Simulation summary

At the r2SCAN level, BaSi6N8 (Imm2) (remark: signs depend on the cell's orientation) shows a second-harmonic coefficient (d33) of -5.11 pm/V, a second-harmonic coefficient (d32) of 0.77 pm/V and a second-harmonic coefficient (d31) of 0.67 pm/V.

According to r2SCAN, LaS₆Sc₃ (P2₁/m, no. 11) has a highest phonon frequency of 392 cm-1, a highest longitudinal phonon frequency at gamma of 392 cm-1, a mean phonon frequency of 212 cm-1, a Debye temperature of the mean phonon frequency of 407 K, a widest phonon gap of 0 cm-1 and a zero point energy of 39.5 meV/atom.

According to r2SCAN, CaF₆Te (Fm-3m, no. 225) (remark: has imaginary modes) has an electronic permittivity of 2.12, an ionic permittivity of 4.51, a refractive index of 1.46, a birefringence of 0.000, a reflectance below the gap of 0.035 and an electronic polarisability of 10.6 Å³ per formula unit.

According to HSE06+SOC, electrons in AgCuIn2Te4 (I-42m) has a Seebeck coefficient at 600 K (doping 1e+18 per cm³) of -316 μV/K, a Seebeck coefficient at 600 K (doping 1e+19 per cm³) of -182 μV/K and a Seebeck coefficient at 600 K (doping 1e+20 per cm³) of -95 μV/K.

At the r2SCAN level, Cu₂Si₂Y (I4/mmm, no. 139) shows a resistivity at 300 K of 9.9 μΩ cm.

At the r2SCAN+SOC level, free holes in Ge₃Ru₂ (Pbcn, no. 60) (remark: The undoped crystal's own electrons and holes change the coefficient by 10 μV/K or more up to 10¹⁸ per cm³ at 600 K and up to 10¹⁹ at 900 K, and the second set's often at heavier doping and lower temperature too. Those values hang on the gap, and on giving electrons and holes the same relaxation time. In the DFT code and without spin-orbit coupling, HSE06 gives these bands a gap of 0.87 eV) shows a Seebeck coefficient at 600 K (doping 1e+18 per cm³) of 395 μV/K, a Seebeck coefficient at 600 K (doping 1e+19 per cm³) of 237 μV/K, a Seebeck coefficient at 600 K (doping 1e+20 per cm³) of 87 μV/K and a Seebeck coefficient at 600 K (doping 1e+21 per cm³) of 44 μV/K.

At the HSE06+SOC level, free holes in CaGe₂MgO₆ (C2/c, no. 15) shows a Seebeck coefficient at 600 K (doping 1e+18 per cm³) of 757 μV/K, a Seebeck coefficient at 600 K (doping 1e+19 per cm³) of 559 μV/K, a Seebeck coefficient at 600 K (doping 1e+20 per cm³) of 361 μV/K and a Seebeck coefficient at 600 K (doping 1e+21 per cm³) of 170 μV/K.

At the r2SCAN+U+rVV10 level, Tl2WCl6 (I4/mmm) shows a calculated band gap of 1.35 eV.

At the HSE06+SOC level, electrons in Nb(S2)(P2S6) (Cmce) shows a Seebeck coefficient at 300 K (doping 1e+18 per cm³) of -609 μV/K, a Seebeck coefficient at 300 K (doping 1e+19 per cm³) of -411 μV/K, a Seebeck coefficient at 300 K (doping 1e+20 per cm³) of -222 μV/K and a Seebeck coefficient at 300 K (doping 1e+21 per cm³) of -57 μV/K.

According to r2SCAN, BaZn2Si2O7 (Cmcm) has a highest mode slope of 5.6 cm-1/GPa, a highest mode Gruneisen parameter of 0.49, a least Gruneisen parameter of modes from 50 cm-1 of -5.3 and a bulk modulus of 90 GPa.

At the r2SCAN level, Pd5InSe (P4/mmm) shows a plasma energy (a) of 3.3 eV and a plasma energy (c) of 3.6 eV.

According to r2SCAN, La2NSeF (C2/m) (at 600 K) has a frequency below which heat is carried (50%) of 47 cm-1 and a frequency below which heat is carried (90%) of 178 cm-1.